Calculated properties

formula; symmetry; system; method; remark; result
In-Ga-Zn oxide (amorphous, 2:2:1 metal atomic ratio); -; "O atom (bonded to 2 Ga and 1 Zn; 2.73 Å from the defect) at interstitial H (charge +1; as a hydroxyl; nearest metals In at 2.6 Å, Ga at 2.6 Å, In at 2.7 Å, Ga at 2.7 Å and Ga at 3.0 Å)"; HSE06 on r²SCAN geometries; "such values missed their lab check; a learned potential made the glass"; quadrupole coupling C_Q of ¹⁷O 5.35 MHz
ClF3 adsorbed on silicon (100)-(2×1) with one NH2 and one H on every dimer, the NH2 groups lined up on the same side of the row; -; molecular adsorption, coverage 0.85 nm⁻²; r²SCAN+rVV10; at best metastable, as a reacted form is lower in r2SCAN+rVV10; "deformation energy of the surface 0.33 eV; deformation energy of the adsorbate 0.59 eV; interaction energy of the deformed adsorbate and surface -2.13 eV; nonlocal dispersion term of the adsorption energy -0.22 eV; zero-point energy change on adsorption 0.00 eV; highest harmonic wavenumber of the adsorbate 565 cm-1"
gaseous TiI4⁻; -; doublet, anion of: titanium tetraiodide; ωB97X-D3(BJ); -; "Ti-I distance (center to ligand) 2.604 Å; smallest I-Ti-I angle 107 degrees; largest I-Ti-I angle 111 degrees"
β-Si3N4; -; germanium substituting for nitrogen (Ge_N), charge 0, spin 1/2, on the N site with 3 Si at a mean 1.73 Å, about C3h symmetry, nucleus: Si with 3 N at 1.71 to 1.73 Å and 1 Ge at 2.14 Å, 2.14 Å from the atom with the most spin, mean of 3 alike; DD-PBE0 on HSE06 geometries; "this charge is never the stable one; the isotropic part lacks core polarization"; "isotropic ²⁹Si hyperfine coupling a 32.1 MHz; axial ²⁹Si hyperfine coupling b (A∥ = a + 2b) 1.79 MHz"
amorphous Ta2O5 with 4.7×10¹⁴ OH/cm²; -; "MoO2Cl2 adsorbed on a full inhibitor layer of (dimethylamino)trimethylsilane (bound by SiMe3(NMe2) + H* → SiC3H9* + C2H7N; 3.9 per nm²), A = 1.27 nm² per cell"; r²SCAN+rVV10; "one patch of a glass that a learned potential made; the slab has a lower form"; "shortest distance from the molecule's O to an inhibitor's H 2.44 Å; height of the precursor's Mo above the undisturbed layer's top heavy atom 0.6 Å; net Bader charge of the adsorbed molecule -0.01 e"
Ir; Fm-3m, No. 225; step edge parallel to [011] between (100) terraces, no reconstruction, monolayer-high, from the (7 -1 1) vicinal surface with 9.5 Å wide terraces; RPBE on rescaled PBEsol geometries; the same calculation in r2SCAN+rVV10 missed its lab check; "step formation energy per period 136 meV; step formation energy per length 49.3 meV/Å"
bimolecular gas-phase insertion step SiF2 + ZrCl4 → Zr(SiClF2)Cl3; -; -; PBE0-D3(BJ)//ωB97X-D3(BJ); "the same calculation in ωB97M-V missed its lab check on transition metals' reaction enthalpies; the bond is only partly broken in the product"; reaction enthalpy at 298 K -41.8 kJ/mol
one Sb atom on free-standing monolayer h-BN with a single B vacancy; -; -; HSE06+rVV10 on r²SCAN+rVV10 geometries; "the same calculation in r2SCAN+rVV10 missed its lab check; the top is a crossing of two electronic states"; "energy relative to the free atom (at the transition state for passing through) -2.08 eV; energy relative to an adatom on the pristine sheet (at the transition state for passing through) -1.90 eV"
aqueous conversion of [In(C2H3N3)(OH)(H2O)4]²⁺ (octahedral, singlet, ligand bound by 1 ring N, protonated at ring N) to [In(C2H2N3)(H2O)6]²⁺ (pentagonal bipyramidal, singlet, ligand bound by 1 ring N); -; "balanced by liquid water; ligand, in any protonation state: 1,2,3-triazole"; r²SCAN-D4/SMD//B3LYP-D4 with no outer waters; not checked against measurements; standard Gibbs energy change at 25 °C 22.3 kJ/mol
Ca-doped monoclinic HfO2 (P21/c) with Ca on 6.25% of cation sites and charge-compensating vacancies on 3.12% of O sites; -; on a (001) polar-phase template at +2% epitaxial strain, in its own energetically favored orientation, one Hf30Ca2O62 quasirandom configuration; GGA-PBEsol; not checked against measurements; "mean static permittivity (at fixed strain) 17.8; static permittivity normal to the film (at fixed strain, with its long axis in the film's plane and its twofold axis in the film's plane) 19.9; mean optical permittivity 4.80; lowest principal static permittivity (at fixed strain) 15.4; middle principal static permittivity (at fixed strain) 18.1; highest principal static permittivity (at fixed strain) 19.9"
fragmentation of gaseous SnCl(OH)2⁺ to Sn(OH)2⁺ and a neutral Cl atom; -; -; ωB97M-V//ωB97X-D3(BJ); not checked against measurements; dissociation energy at 0 K 3.00 eV
4H-SiC; -; tungsten interstitial defect (W_i), M_tot = 0 μ_B at q = +4, M_tot = 1 μ_B at q = +3; HISS; "an unsure charge correction; this method missed its lab check"; "transition level above valence band (+4/+3) 0.36 eV; transition level below conduction band (+4/+3) 3.32 eV"
In-Ga-Zn oxide (amorphous, 1:2:1 metal atomic ratio); -; "Ga atom (neighbours O at 1.82, 1.82, 1.85 and 1.90 Å; nearest metal Zn at 2.70 Å; 3.07 Å from the defect) at interstitial H (charge +1; as a hydroxyl; nearest metals Zn at 2.4 Å, Zn at 2.5 Å, Zn at 2.7 Å, Ga at 3.1 Å and Ga at 3.1 Å)"; r²SCAN ΔSCF; "not checked against measurements; a learned potential made the glass; without the cell's charged background, about 0.2 eV higher per unit of positive charge"; core-level Ga 2p binding-energy shift (relative to its element's mean in the defect-free film) -0.12 eV
α-cristobalite SiO2(101) surface with 4.9 single silanol groups per nm²; -; "band of the torsion of OH bonded to Si (mixed with the Si-O stretch of OH bonded to Hf and Si; bend of OH bonded to Hf; one mode per cell) at the reacting site after the step O-HfCl3* + H2O → O-HfCl2(OH)* + HCl (earlier: HfCl4 binds at O-H and loses Cl as HCl), in-plane cell area of 1.6 nm²"; r²SCAN+rVV10; "such values missed their lab check in r2SCAN+rVV10; the product may have lower forms"; harmonic wavenumber 816 cm-1
CHCCCCH* dissociation into CHCCC* and CH* on Mo(110); -; -; RPBE//rev-vdW-DF2; not checked against measurements; reaction energy (each species adsorbed separately) -0.75 eV
HfO2:Ga (Pca2₁, 18.8% cation-site substitution, 4.69% of O sites vacant for charge balance); -; stress-free, one Hf26Ga6O61 SQS, monodomain, 1 = long axis, 3 = polarization direction with fluorite as the nonpolar reference; DFT-LDA; not checked against measurements; "elastic constant C44 77 GPa; elastic constant C55 57 GPa; elastic constant C66 97 GPa"
adlayer of Cp on Si-terminated hexagonal MoSi2(10-11); -; in-plane cell area 1.78 nm²; rev-vdW-DF2; not checked against measurements; "mean formation energy per adsorbate (0.6 per nm², against CH4(g) and H2(g)) 5.33 eV; mean formation energy per adsorbate (1.7 per nm², against CH4(g) and H2(g)) 5.50 eV"
low-density a-InGaZnO4 (5.24 g/cm³) with interstitial Cl; -; charge -1, as a chloride ion, with Cl bonded to Zn at 2.40 Å, In at 2.66 Å; r²SCAN; a learned potential made the glass; "highest harmonic wavenumber of the defect's atoms, with the host held 204 cm-1; Bader charge of that Cl -0.66 e"
Hf(NMe2)4 adsorbed on bare InP(110); -; molecular adsorption, coverage 0.68 nm⁻²; ωB97M-V//r²SCAN+rVV10; the same calculation in r2SCAN+rVV10 missed its lab check; adsorption energy (negative if bound) -2.28 eV
3R-MoS2; -; fluorine substituting for sulfur (F_S), 3a site, CN = 3 (Mo), d_avg = 2.40 Å; r²SCAN+rVV10 with HSE06 band edges; this method missed its lab check; "transition level above valence band (+1/0) 0.69 eV; transition level below conduction band (+1/0) 0.73 eV"
As dangling bond (backed by two Ga) with added H near the interface of Al2O3 on As-terminated GaAs(001); -; top interface Al2O3/GaAs(001) with As termination, no. 1, 0.7 Å on the GaAs side; HISS; "one site in one model; a lower structure may be missing; not checked against measurements"; passivation reaction energy (negative if exothermic) exchanging atoms with H2 molecules (Fermi level at mid-gap of GaAs) -0.25 eV
gaseous Ti(HCOO)F3; -; -; ωB97X-D3(BJ); -; dipole moment 2.82 D
[Sn(H3SiO4)(H2O)3]⁺ in aqueous solution; -; "seesaw, singlet, ligand bound by 1 O, protonated at O ×3; ligand, in any protonation state: silicate"; B3LYP-D4/C-PCM with 12 explicit outer waters; -; "mean bond length from Sn to the ligand's O 2.057 Å; mean bond length from Sn to water 2.455 Å; number of hydrogen bonds donated to the outer waters 9; number of hydrogen bonds accepted from the outer waters 4"
dissociative attachment of a free electron to ZrF(NH2) (gas phase, products Zr(NH2)⁻ and F); -; -; CCSD(T)//ωB97X-D3(BJ); "not checked against measurements; a ground state's spin is unsure"; thermochemical threshold energy at 0 K 6.09 eV
ligand substitution in water ([Cu(C2H7NO)(H2O)]⁺ + C2H7NO ⇄ [Cu(C2H7NO)2]⁺ + H2O); -; ligand, in any protonation state: ethanolamine; PBE0-D3(BJ)/SMD//B3LYP-D4 with 12 explicit outer waters; "the same calculation in ωB97M-V/SMD missed its lab check; the method's mean absolute error on like measurements is 2.2 log units"; log10 of the binding constant at 25 °C 5.9
Cl_O defect in a-In-Ga-O (In/Ga = 1/2); -; Ga–O bond distances of 1.87, 1.88 and 2.04 Å at this oxygen site before the defect is introduced; HISS; "a learned potential made the glass; not checked against measurements; one site in one model"; transition level below conduction band (+1/-1) -0.47 eV
bare Ru(0001); -; band of the antisymmetric Ru-S stretch of S bonded to C and three Ru (one mode per cell) at the reacting site after the step EtSH → SEt* + H* (EtSH dissociates at a bond to H), 1.0 nm² cell; GGA-PBEsol; "such values missed their lab check in r2SCAN+rVV10; the product may have lower forms"; harmonic wavenumber 307 cm-1
C; Fd-3m; Sn on C's site next to interstitial H, charge +1; r²SCAN; such values missed their lab check; initial-state C 1s binding-energy shift from the perfect crystal (mean over 3 atoms 3.0 Å from the defect's centre, the higher in value of 2 sorts there) 1.02 eV
SiHF(a) → SiF(a) + H(a) on the Si-terminated (111) face of CoSi2; -; -; rev-vdW-DF2; not checked against measurements; reaction energy (each species adsorbed separately) -0.12 eV
an isolated pair of neutral Ne and I atoms; -; lowest electronic state found, relative to the separate atoms; scalar-relativistic r²SCAN; not checked against measurements; "interaction energy (1.8 Å apart) 4.253 eV; interaction energy (2 Å apart) 2.119 eV; interaction energy (2.2 Å apart) 1.022 eV; interaction energy (2.4 Å apart) 0.472 eV; interaction energy (2.6 Å apart) 0.204 eV; interaction energy (2.8 Å apart) 0.077 eV"
wurtzite GaN; P63mc, No. 186; fluorine-vacancy pair (F_N–v_Ga), charge +1, spin 1, about Cs symmetry, nucleus: Ga with 4 N at 1.93 to 1.95 Å, 1.93 Å from the atom with the most spin, mean of 2 alike; DD-PBE0 on HSE06 geometries; "the ground state is unsure; the isotropic part lacks core polarization"; "isotropic ⁶⁹Ga hyperfine coupling a -48.3 MHz; axial ⁶⁹Ga hyperfine coupling b (A∥ = a + 2b) 0.39 MHz"
BN; F-43m, No. 216; Sb_N at the ISF on the (111) plane, q = 0; r²SCAN; not checked against measurements; "segregation energy (on the site nearest the fault plane, negative if bound) -0.412 eV; change in the fault energy per 1% of sites (estimated for a dilute random solution) -5.1 mJ/m²"